Calculated properties

Crystal	Space group	Case	Functional	Remark	Result
HZO	Pc	Sc_Hf–F_O, polar orthorhombic phase, Hf and Zr in alternate (001) planes, charge -1, spin 1/2, on the O site with 2 Hf and 1 Zr at a mean 2.11 Å, about C1 symmetry, nucleus: Hf with 7 O at 2.06 to 2.32 Å, 3.26 Å from the atom with the most spin	HSE06	hardly checked against measurements for such a metal; the isotropic part lacks core polarization	¹⁷⁷Hf principal hyperfine coupling constant (smallest in magnitude) -7.43 MHz; ¹⁷⁷Hf principal hyperfine coupling constant (middle by magnitude) -12.9 MHz; largest-magnitude principal value of the ¹⁷⁷Hf hyperfine tensor -15.1 MHz
amorphous indium gallium zinc oxide (In:Ga:Zn = 2:3:1 in atomic ratio) with interstitial chlorine	-	mean over sites, Fermi level at the conduction band minimum, against ½Cl2	r²SCAN	a learned potential made the glass; not checked against measurements	energy of formation for charge state -1 -0.83 eV
α-alumina	-	Vac_Al–Zn_Al, charge -2, spin 1, about C1 symmetry, nucleus: O with 3 Al at 1.82 to 2.01 Å and 1 Zn at 2.15 Å, 4.92 Å from the atom with the most spin	r2SCAN on HSE06 geometries	in a test radical the isotropic part was over 25% off the all-electron value	¹⁷O isotropic hyperfine coupling constant -17.7 MHz; ¹⁷O anisotropic HFCC A_aniso (A∥ = A_iso + 2A_aniso) -10.7 MHz
bixbyite indium oxide	Ia3̄	Sn_In–N_O, charge +1, spin 1/2, on the In site with 6 O at a mean 2.18 Å, about C1 symmetry, nucleus: N with 1 Sn at 2.12 Å and 3 In at 2.17 to 2.51 Å, part of the defect and with the most spin	r2SCAN on HSE06 geometries	in a test radical the isotropic part was over 25% off the all-electron value	¹⁴N isotropic hyperfine coupling constant 50.1 MHz; axial part b of the ¹⁴N hyperfine interaction (A∥ = a_iso + 2b) 36.2 MHz
unpassivated (110) face of rutile-structured SnO₂	-	ordered monolayer of the carboxylic acid C19H38O2 (R-COOH → RCOO* + H*, R = octadecyl, H* on a surface anion), 3.11 molecules per nm², 2 per cell	rev-vdW-DF2	this kind of calculation missed its lab check; sensitive to the slab's thickness; such tilts were far too large	average angle between the molecular tails and the surface normal 58 °
magnesium oxide	-	Na_Mg–Al_Mg, charge 0	r²SCAN	-	Bader partial charge q on one magnesium atom lying 4.4 Å from the defect center 1.67 e
non-crystalline In–Ga–Zn oxide with [In]:[Ga]:[Zn] = 2:1:3	-	O atom (bonded to 1 In, 1 Ga and 2 Zn at 1.98 to 2.28 Å), defect-free, quenched sample 6	r2SCAN with semicore states	such values missed their lab check; a learned potential made the glass	C_Q(¹⁷O) 2.16 MHz
bare monoclinic HfO2(-111)	-	recoil ejection of Hf from the surface, kick along the outward normal to the Hf atom, which has 6 Hf-O bonds to the surface and lies 0.91 Å below the highest atom, 1.31 nm² cell at 0 K, one trajectory after a recoil of 17.38 eV, the departing fragment being the kicked atoms with any ligands that hung on them, less any that have broken away	r2SCAN molecular dynamics	-	height gained by the departing fragment at t = 143.48 fs 3.53 Å; height gained by the departing fragment at t = 187.42 fs 4.00 Å; height gained by the departing fragment at t = 246.3 fs 4.51 Å
germanium	-	Tc_Ge center, net spin 1 μB at charge 0 and 0 μB at charge -1	HISS	from an extrapolated curve; such barriers missed their lab check, and real ones can be far lower	classical h⁺ capture barrier (CCD curve crossing, q_initial = -1) 0.32 eV
Ta(CH₃O)₄(NH₂)* → Ta(CH₃O)₄(NH)* + H* on the N-terminated ε-TaN(101̄1) surface	-	-	rev-vdW-DF2	this method missed its lab check; a bond is so stretched that an adsorbate may be little more than its pieces	activation energy from the adsorbed reactant 1.18 eV
aqueous SiF3-C≡CH	-	before any attack on the bond shown by the dash	ωB97M-V/SMD//B3LYP-D4	-	Si-C Wiberg bond order (bond to the leaving group) 0.79; IAO charge on the central Si atom 2.06 e; IAO atomic charge on the departing C atom -0.56 e; highest occupied orbital eigenvalue εH -11.396 eV; LUMO energy level (E_LUMO, potentially a diffuse state) 0.870 eV
gallium arsenide	-	Ag_Ga center, net spin 1 μB at charge -1 and 0 μB at charge -2	HISS	such values missed their lab check	vertical emission energy for radiative capture of an electron by the defect in charge state -1 0.91 eV; vertical photoionization energy for electron emission from charge state -2 1.18 eV; vertical transition energy for radiative hole capture, initial charge state -2 0.54 eV; vertical absorption energy for exciting a valence band electron to the defect at charge -1 0.81 eV
a-In-Ga-O (cation ratio In:Ga = 1:1)	-	In atom (bonded to 5 O; 3.27 Å from the defect) at interstitial H (charge -1; as H on metal; nearest metals Ga at 1.5 Å, In at 2.3 Å, Ga at 3.2 Å, In at 3.3 Å and Ga at 3.3 Å)	r²SCAN	such values missed their lab check, which had only other elements; a learned potential made the glass; usually not the lowest form at this charge	nuclear quadrupole interaction constant C_Q(¹¹⁵In) 185 MHz; η (EFG) 0.66
Si(110) with adsorbed H covering the rest of the surface	-	those unreacted Si-H bonds that were held in place (8 per cell) around the step SiH2Cl2(g) → SiHCl2* + H* (at two bonded surface atoms (bare Si and bare Si)), 1.3 nm² cell	finite-field PBEsol	not checked against measurements; each bond is taken as a local mode	ΣI_IR of their stretches (before the step, E ∥ surface normal) 57 km/mol
amorphous GeSe2	-	reaction Ge-Se + HF → Ge-F + H-Se of one molecule with one Ge-Se bond, at one 2.38 Å bond picked as typical, with the attacked Ge bonded to 4 Se, and the leaving Se to 2 Ge at an angle of 80° to the bond	rev-vdW-DF2 on r2SCAN+rVV10 geometries	the same calculation in r2SCAN+rVV10 missed its lab check on reaction energies; a learned potential made the glass	product-state energy with the free molecule plus empty glass as the zero of energy (negative = more stable) 0.35 eV
clean Rh(111) surface	-	Br atom (bonded to Ti, and to 2 Rh of the surface; one of 2 alike) of intact adsorbed TiBr4, coverage 1.01 per nm²	PBEsol ΔSCF on r2SCAN+rVV10 geometries	not checked against measurements; partly dissociated, with a bond stretched by over 18%	ΔBE(Br 3d5/2) vs. Br bonded to Ti in TiBr₄(g) (adsorbate-free surface work function Φ added) -1.65 eV
β-silicon nitride	P6₃/m	Bi_Si center, charge 0, spin 1/2, about Cs symmetry	PBEsol on HSE06 geometries	this charge is never the stable one	total bismuth spin population 0.21 electrons; total nitrogen spin population 0.73 electrons; total silicon spin population 0.06 electrons
bare zinc-blende ZnS(110)	-	Si atom (bonded to 3 C and Cl) of intact adsorbed SiMe3Cl, coverage 0.82 per nm²	r2SCAN+rVV10	-	minimum bond distance r_min(Si–C) 1.85 Å; longest Si-C bond distance 1.86 Å; bond length d(Si-Cl) 2.13 Å; Δz above the uppermost heavy atom of the adsorbate-free surface 3.0 Å
CdTe:Br (F-43m, N_Br = 2.3×10²⁰ cm⁻³, 1.56% of Te sites)	-	periodic array of neutral dopants, at the undoped r2SCAN+rVV10 lattice, no spin-orbit coupling	LAK on r2SCAN geometries	not checked against measurements	Fermi level relative to the conduction band minimum of the undoped host at the same electron concentration with a jellium background 0.747 eV
cubic Y₂O₃	#206	Y-site Mn, Y site in a shell of 6 O, mean radius 2.28 Å, charge states 0 and -1 with net moments of 4 μB and 5 μB respectively	HSE06	the carrier changes its orbital on the way; the host also self-traps holes; from an extrapolated curve; such barriers missed their lab check, and real ones can be far lower	classical h⁺ capture barrier (CCD curve crossing, q_initial = -1) 0.14 eV
a-Ga-Zn-O (cation ratio Ga:Zn = 1:5)	-	O atom (bonded to 5 Zn at 1.96 to 2.37 Å), defect-free, quenched sample 6	LAK on r2SCAN geometries	such values missed their lab check; a learned potential made the glass	C_Q(¹⁷O) -2.55 MHz
Ir(111), with a quarter layer of O in fcc hollows (2×2)	-	C atom (bonded to 3 H and Si) of intact adsorbed SiMeCl3, coverage 0.98 per nm²	r2SCAN+rVV10	at best metastable, as a reacted form is lower	bond length d(C-H) 1.09 Å; bond length d(C-Si) 1.83 Å; Δz above the uppermost heavy atom of the adsorbate-free surface 2.8 Å
Hf₀.₅Zr₀.₅O₂/SiO₂/Si(001)	-	O atom (bonded to 2 Si at 1.61 to 1.65 Å with an angle of 148°; 2.2 Å from the defect's centre; 1.1 Å into the amorphous SiO2 from the Si/SiO2 interface at the channel's upper face) at an O vacancy (charge 0; 0.1 Å into the amorphous SiO2 from the Si/SiO2 interface at the channel's upper face) in a stack	r2SCAN ΔSCF on HSE06 geometries	atoms' shifts narrowly missed their lab check; one small model of the interface	O 1s core-level shift relative to the same atom in the defect-free structure -0.08 eV
elementary step TiF₄(ads) + SiH₃(ads) → TiF₃(ads) + SiH₃F(ads) on Si/Ti-terminated C54 TiSi₂(131) (a < b < c axis setting)	-	-	harmonic transition-state theory on r2SCAN+rVV10//rev-vdW-DF2	the same calculation in rev-vdW-DF2 missed its lab check on barriers	log10 of the forward rate coefficient in s⁻¹ per surface site at 200 °C, for unit coverages of the reactants -0.9; log10 of the forward rate coefficient in s⁻¹ per surface site at 300 °C, for unit coverages of the reactants 1.6; log10 of the forward rate coefficient in s⁻¹ per surface site at 400 °C, for unit coverages of the reactants 3.4; 300 °C reverse rate constant per site at unit coverages, log10(k/s⁻¹) 3.7
reaction Al(N(CH3)2)I2* → Al(N(CH3)2)I* + I* on Al/Cu-terminated θ-CuAl2(101)	-	-	harmonic transition-state theory on RPBE//rev-vdW-DF2	-	log₁₀ of the forward rate constant kf (s⁻¹) at 200 °C 11.9; log₁₀ of the forward rate constant kf (s⁻¹) at 300 °C 12.0; log₁₀ of the forward rate constant kf (s⁻¹) at 400 °C 12.1; 300 °C reverse rate constant per site at unit coverages, log10(k/s⁻¹) 10.7; reactive sticking coefficient at 300 °C (log10) 0.0
oxidative addition RhCl₃(g) + HBr(g) → RhHBrCl₃(g)	-	-	ωB97X-D3(BJ)	a ground state's spin is unsure; a species has a lower, rearranged form	298 K reaction entropy at 1 bar -127.8 J/(mol K); ΔZPVE from reactants to products 7.8 kJ/mol
yttrium and vanadium co-doped o-HfO₂ (Pbcn), dopant contents 9.38% Y and 9.38% V of cation sites	-	stress-free, one quasi-random Hf26Y3V3O64 cell	r2SCAN+rVV10	not checked against measurements	energy referenced to the polar Pca21 structure 35.2 meV per formula unit
amorphous Al3O3N	-	reaction Al-O + HBr → Al-Br + H-O of one molecule with one Al-O bond, at one 1.84 Å bond picked as typical, with the attacked Al bonded to 4 O and 1 N, and the leaving O to 3 Al at angles of 95° and 122° to the bond	PBE0-D3(BJ) on r2SCAN+rVV10 geometries	not checked against measurements; a learned potential made the glass; other bonds change too; the search is unsure in glasses with a metal	ΔE(free molecule + empty glass → pre-reaction complex) 3.54 eV
clean Si(111) 2×2 surface with Si adatoms	-	neutral N atom on Si's site, 1.54 nm² cell	r2SCAN+rVV10	-	average bond length between a N atom in the sixth atomic layer and its host neighbors 1.84 Å
wurtzite Al0.67Sc0.33N with Ca on 2.08% of the cation sites and Ti on 2.08% of the cation sites	-	stress-free, one quasi-random Al30Sc16TiCaN48 cell, uniform polarization reversal through the layered hexagonal structure	HSE06 on r2SCAN+rVV10 geometries	not checked against measurements	ferroelectric switching barrier 75.4 meV per formula unit
fully OH-capped 4H-SiC(0001) surface, one OH per topmost Si	-	ordered monolayer of the silanetriol C11H27NO3Si (O-H* + R-Si(OH)3 → O-Si(OH)2R* + H2O, R = 11-aminoundecyl), 4.07 molecules per nm², 1 per cell	rev-vdW-DF2	on the hexagonally stacked one of this polytype's two terraces; the silanes aren't cross-linked	number of gauche defects in the chains 0 per cell; average number of bonds to the surface 1 per molecule; d(Si_mol–O_surf) 1.66 Å
antipolar orthorhombic (Pbca) HfO2 with La on 6.25% of the cation sites and compensating vacancies on 1.56% of the O sites	-	clamped to the polar phase's (001) plane at 0% biaxial strain, in its own lowest orientation, one quasi-random Hf30La2O63 cell	r2SCAN+rVV10	-	average QTAIM atomic charge of La 2.14 e; average QTAIM atomic charge of Hf 2.73 e; average QTAIM atomic charge of O -1.37 e